The band of the bend of OH bonded to Si (mixed with the Si-O stretch of OH bonded to Si; motion of the slab's own bonds; the lower in wavenumber of 2 such; 3 modes per cell) at the reacting site after the step O-HfCl3* + glycol → O-HfCl2(OCH2CH2OH)* + HCl (earlier: HfCl4 binds at O-H and loses Cl as HCl) on α-cristobalite SiO2(101) surface with 4.9 single silanol groups per nm² (cell area 1.6 nm²) was studied in r²SCAN+rVV10 (remark: not checked against measurements; the product may have lower forms), where its IR intensity per cell with the field normal to the surface equals 200 km/mol.

C on Si's site next to Ti on Si's site in 4H-SiC (P63mc) (4H polytype, charge 0, on the Si site with 4 C at 1.88 to 1.89 Å, atom: Ti with 4 C at 1.99 to 2.04 Å, part of the defect) was studied in HSE06 ΔSCF on r²SCAN geometries (remark: such values missed their lab check, which had only other elements), where its Ti 2p BE shift referenced to the titanium-on-silicon defect with charge 0 equals -0.06 eV.